{"formula": "S on the Al site at the coincidence interface between Al3Sc(111) and N-terminated TaN(0001) in the WC structure", "case": "interfacial solute density of one atom per 0.87 nm², 1:4 surface cells in coincidence at 0°, TaN side strained by -1.6% and -1.6%", "xc": "DFT (PBEsol)", "remark": "the same calculation in r2SCAN missed its lab check; an idealized interface, with no sites tried inside the TaN; the fracture surfaces are metastable; the conductor would break within itself first", "solute-induced change in the work of separation per solute atom in the Rice-Wang model, solute on the Al3Sc side after fracture (negative = embrittling) [eV]": -1.24}
{"formula": "β-Si3N4", "sg": "P63/m", "case": "B substitutional on Si adjacent to an O substitutional on N, 0 charge state, on the 3-fold coordinated N site (N–Si = 1.73 Å)", "xc": "r2SCAN meta-GGA", "average net Bader charge of 2 silicon atoms at a distance of 3.5 Å from the defect centre [e]": 3.08, "average net Bader charge of 2 nitrogen atoms at a distance of 3.5 Å from the defect centre [e]": -2.32, "average net Bader charge of 2 nitrogen atoms at a distance of 3.6 Å from the defect centre [e]": -2.31, "net Bader charge of one nitrogen atom located 3.8 Å from the centre of the defect [e]": -2.32, "net Bader charge of one nitrogen atom located 3.9 Å from the centre of the defect [e]": -2.32}
{"formula": "bare alpha-Al2O3(0001)", "case": "reaction Al* + TaF5(g) → [1 Ta in Al's place, with 2 F adsorbed]* + AlF3(g) at a top Al atom (originally bonded to 3 O), in-plane supercell area: 1.37 nm2", "xc": "r2SCAN+rVV10", "remark": "not checked against measurements", "conversion reaction energy [eV]": -1.60}
{"formula": "amorphous mixed oxide of indium, gallium and zinc in the atomic proportions 2:2:1", "case": "O atom (bonded to 3 In and 1 Zn; to 3 In without the defect; 3.36 Å from the defect) at interstitial H (charge -1; as a hydroxyl; nearest metals Zn at 2.4 Å, Zn at 2.5 Å, In at 2.8 Å, In at 2.9 Å and In at 2.9 Å)", "xc": "LAK on r2SCAN geometries", "remark": "such values missed their lab check; a learned potential made the glass; metals trap two of the electrons, and in HSE06 such forms are almost never as stable as charge +1; includes a lasting rearrangement of the glass", "NQCC C_Q for ¹⁷O [MHz]": 2.83}
{"formula": "NHCH2CH2N on Al/Ni-terminated NiAl(110)", "xc": "optB88-vdW//rev-vdW-DF2", "remark": "the same calculation in rev-vdW-DF2 missed its lab check", "ΔE_form with NH3, CH4 and H2 gases as the energy reference [eV]": 1.42}
{"formula": "gas-phase YI3 fragmenting into YI2 and atomic iodine", "xc": "B2GP-PLYP-D3(BJ)//ωB97X-D3(BJ)", "remark": "not checked against measurements", "ΔE_diss(0 K) [eV]": 3.84}
{"formula": "V_Si on Si-terminated C40-TaSi2(10-11)", "case": "outermost atoms shifted to the lowest-energy configuration found without enlarging the as-cut cell", "xc": "PBEsol + transition-state theory with r2SCAN vibrations", "remark": "the same calculation in r2SCAN missed its lab check on pure metals' adatoms; its lowest form is 2 × Si vacancy plus Si adatom; a lower path may exist", "log10 D of the defect itself, not weighted by its concentration, in cm²/s at 300 °C along [010]": -11.6, "log10 of the surface-layer thickness–diffusivity product for mass transport (δD, cm^3 s^-1), 100 °C, along [010], at exact stoichiometry": -31.7, "log10 of the surface-layer thickness–diffusivity product for mass transport (δD, cm^3 s^-1), 300 °C, along [010], at exact stoichiometry": -24.1, "log10 of the surface-layer thickness–diffusivity product for mass transport (δD, cm^3 s^-1), 400 °C, along [010], at exact stoichiometry": -22.0}
{"formula": "gas-phase dissociative ionization e⁻ + ZnEt2(NH3) → ZnEt(NH3) + C2H5⁺ + 2 e⁻", "xc": "PBE0-D3(BJ)//ωB97X-D3(BJ)", "remark": "not checked against measurements", "thermochemical threshold at 0 K [eV]": 10.90}
{"formula": "4H polytype of SiC (P6₃mc) with boron substituted for 2.78% of its silicon atoms (1.3×10²¹ dopants per cm³)", "case": "r2SCAN cell dimensions of the dopant-free crystal, periodic neutral dopants, h site 4-fold coordinated by C, local point group 3m, spin-orbit effects excluded", "xc": "HSE06 on r2SCAN geometries", "remark": "this method missed its lab check; another form is close in energy, and other methods may prefer it", "m*_opt along c (rigid-band model of the undoped host at the same hole density) [m₀]": 0.937, "m_opt,⊥c of the pristine host under rigid-band hole doping to the same carrier concentration [m₀]": 1.08}
{"formula": "wurtzite AlN", "sg": "P63mc", "case": "C on Al's site, charge +1, no free-carrier scattering, averaged over directions", "xc": "PBEsol (partly with r2SCAN force constants) + T-matrix and Boltzmann transport", "remark": "the same calculation in r2SCAN missed its lab check on dopants that give free carriers; the defect's scattering is probably a little low", "number density of defects degrading the 300 K lattice thermal conductivity by 10% [cm^-3]": 2e+19, "number density of defects degrading the 300 K lattice thermal conductivity by 50% [cm^-3]": 3.2e+20}
{"formula": "gas-phase dissociative ionization e⁻ + GaMe2(acac) → GaMe2 + acac⁺ (rearranged) + 2 e⁻", "case": "acac: acetylacetonato", "xc": "r2SCAN-D4//ωB97X-D3(BJ)", "remark": "not checked against measurements", "thermochemical threshold at 0 K [eV]": 13.03}
{"formula": "HF-induced Si–H bond breaking in the silicon model cluster Si(SiH3)3–H in water", "case": "3 additional explicit water molecules, 1 M etchant, direct pathway without adduct formation", "xc": "PBE0-D3(BJ)/SMD//B3LYP-D4", "remark": "this method missed its lab check", "largest free energy barrier at 25 °C measured from the reactants or any preceding minimum [kJ/mol]": 106.4, "log10 of the reaction rate per bond in 1/s from the Eyring equation at 25 °C with 1 M etchant": -5.9}